DFT results

Formula, Space group, Theory, Result
AlZn3Cu4, "I4/mmm, tetragonal", DFT-r2SCAN, average Bader volume per Cu atom 13.9 Å³; average Bader volume per Zn atom 12.3 Å³; average Bader volume per Al atom 8.0 Å³
C9H6N2S, "P-1, triclinic", r2SCAN+rVV10, calculated minimum direct band gap 2.04 eV
C7H8BrCuNO, "P-1, triclinic", r2SCAN+rVV10, energy above the hull (EAH) 221 meV atom⁻¹; cohesive energy 4.69 eV atom⁻¹; density 2.28 g/cm^3
RbFrH2, "P4/mmm, tetragonal", r2SCAN+rVV10, m_e* (∥ ab) 0.51 m₀; c-axis electron effective mass 0.48 m₀
NiTiBaP2, "I-4m2, tetragonal", DFT-r2SCAN, zz component of the Ba electric-field-gradient tensor in its principal axis system -8.75 ×10²¹ V/m²; EFG asymmetry parameter η at the Ba site 0.00; magnitude of e²qQ/h at the Ba site 49.9 MHz; highest NQR transition frequency for Ba 25.0 MHz; zz component of the Ti electric-field-gradient tensor in its principal axis system 3.65 ×10²¹ V/m²; EFG asymmetry parameter η at the Ti site 0.00
MnSe2O5, "Pbcn, orthorhombic", r2SCAN+U shifted to the HSE06 gap, refractive index at 589 nm for light polarized along a 2.00; refractive index for 589 nm light polarised parallel to the b-axis 2.04; refractive index along the c axis at 589 nm 1.93
ZrV6Ga6, Immm, DFT-r2SCAN, "relative change in magnetic moment per unit volumetric strain, (dM/M)/(dV/V) 4.34; bulk modulus 113 GPa"
NiAgP4O12, "C2/c, monoclinic", r2SCAN+U, formation energy -2.06 eV atom⁻¹
Zr2HfScP4, "P2/m, monoclinic", DFT-r2SCAN, occupied P 3p band centre relative to E_F -4.03 eV
GaBaSbO5, "C2/c, monoclinic", DFT-r2SCAN, b-axis electron effective mass 0.33 m₀; effective electron mass at 7° to the [101] direction 0.34 m₀; effective electron mass at 10° to the [10−1] direction 0.38 m₀
AlZnCuPd, "F-43m, cubic", DFT-r2SCAN, incompressibility 151 GPa
octalithium silicate, "P6_3cm, hexagonal", DFT-HSE06, calculated band gap 6.46 eV
ScB3F12, "P6_3/m, hexagonal", DFT-r2SCAN, zz component of the Sc electric-field-gradient tensor in its principal axis system -3.14 ×10²¹ V/m²; EFG asymmetry parameter η at the Sc site 0.00; magnitude of e²qQ/h at the Sc site 16.7 MHz; highest NQR transition frequency for Sc 3.58 MHz; zz component of the B electric-field-gradient tensor in its principal axis system -1.14 ×10²¹ V/m²; EFG asymmetry parameter η at the B site 0.43
Cu4Nb4TaSi4, "I4/m, tetragonal", DFT-r2SCAN, interband imaginary permittivity ε″ at 3 eV 15; interband imaginary permittivity ε″ at 5 eV 12
YP5O14, C2/c, DFT-r2SCAN, calculated band gap 6.30 eV
Sr2MgAl, Fm-3m, DFT-r2SCAN, N_4d(E_F) of Sr in states/(eV·Sr atom) 0.64; N_3p(E_F) of Al in states/(eV·Al atom) 1.10
CaTi3O13P3, "P2_1/m, monoclinic", r2SCAN+U, elastic tensor component C11 90.2 GPa; elastic tensor component C12 61.3 GPa; elastic tensor component C13 62.9 GPa; elastic tensor component C22 258 GPa; elastic tensor component C23 47.8 GPa; elastic tensor component C33 175 GPa
BiCoP2O8, "P-3m1, trigonal", r2SCAN+U, Bader partial charge averaged over Bi sites 2.15 e; Bader partial charge averaged over Co sites 1.90 e; Bader partial charge averaged over P sites 3.89 e; Bader partial charge averaged over O sites -1.48 e
Sc3P2S, "Immm, orthorhombic", DFT-r2SCAN, incompressibility 104 GPa
BiSn4In3, "Pmn2_1, orthorhombic", DFT-r2SCAN, Sn 5p electron count per atom (filled states) 2.4; occupied Sn 5p band centre relative to E_F -2.89 eV; Bi 6s electron count per atom (filled states) 1.8; occupied Bi 6s band centre relative to E_F -10.79 eV; Bi 6p electron count per atom (filled states) 3.1; occupied Bi 6p band centre relative to E_F -2.81 eV
In4Au3RhSr2, "P-4m2, tetragonal", DFT-r2SCAN, interband imaginary permittivity ε″ at 0.5 eV 67; interband imaginary permittivity ε″ at 0.75 eV 52; interband imaginary permittivity ε″ at 1 eV 40; interband imaginary permittivity ε″ at 1.25 eV 24; interband imaginary permittivity ε″ at 1.5 eV 20; interband imaginary permittivity ε″ at 2 eV 13
Al9Ni4Sc11, "Cmmm, orthorhombic", DFT-r2SCAN, elastic tensor component C11 169 GPa; elastic tensor component C12 50.7 GPa; elastic tensor component C13 65.9 GPa; elastic tensor component C22 166 GPa; elastic tensor component C23 67.3 GPa; elastic tensor component C33 129 GPa
AlCu2Ba2F11, "P3_2, trigonal", r2SCAN+U, zz component of the Al electric-field-gradient tensor in its principal axis system 0.43 ×10²¹ V/m²; EFG asymmetry parameter η at the Al site 0.86; magnitude of e²qQ/h at the Al site 1.51 MHz; highest NQR transition frequency for Al 0.409 MHz
Ti4ZrN, "C2/c, monoclinic", DFT-r2SCAN, cell volume per atom 16.0 Å3/atom
Ga3InBa2, "Cm, monoclinic", DFT-r2SCAN, real part ε_1 of the complex permittivity for 633 nm light 5.6; dielectric loss factor ε″ at 633 nm wavelength 31
C12H11CdN5O6, "P-1, triclinic", r2SCAN+SOC, valence-band spin splitting 0.00 meV; valence-band spin-splitting constant 0.00 eV Å; spin-orbit-induced spin splitting in the conduction band 0.00 meV; CB spin-splitting coefficient α 0.00 eV Å
GaZnMg2, "P2_1/m, monoclinic", DFT-r2SCAN, reflectivity at 450 nm 79 %; reflectivity at 550 nm 72 %; reflectivity at 633 nm 75 %; reflectivity at 650 nm 74 %
U4Ba3O12, "C2/m, monoclinic", r2SCAN+U, Bader partial charge averaged over Ba sites 1.59 e; Bader partial charge averaged over U sites 2.69 e; Bader partial charge averaged over O sites -1.30 e
IrMgLa, "P-62m, hexagonal", DFT-r2SCAN, plasma energy ħω_p 2.46 eV; rms electron group velocity at E_F 3.05 ×10⁵ m/s; figure of merit ρ_0λ 28.3 ×10⁻¹⁶ Ω m²; min. plasma freq. 2.32 eV; largest principal plasma frequency 2.72 eV; product of bulk resistivity and mean free path (ρ_0λ) along the optimal axis 26.5 ×10⁻¹⁶ Ω m²
NbThN3, "Cmcm, orthorhombic", DFT-r2SCAN, Nb–N nearest-neighbor distance 1.91 Å; Th–N nearest-neighbor distance 2.44 Å
C12H26Br2N2O2, P-1, r2SCAN+rVV10, incompressibility 13 GPa
RbSiH5, "Ima2, orthorhombic", r2SCAN+SOC, valence-band spin splitting 0.00 meV; spin-orbit-induced spin splitting in the conduction band 0.00 meV